Simulation summary

PBEsol on rescaled r²SCAN geometries predicts that a free-standing 1.28 nm thick (100) film of nickel monosilicide (NiSi) [Pnma] (20 atomic planes, both surfaces ending in Si 0.87 Å above the adjacent Ni plane as cut, ordered F overlayer adsorbed on the upper surface at a coverage of 5.4 atoms nm⁻²) (remark: not checked against measurements) has a [E(slab + n F) − E(slab) − (n/2) E(F$_{2}$)]/n without ZPE of -4.19 eV.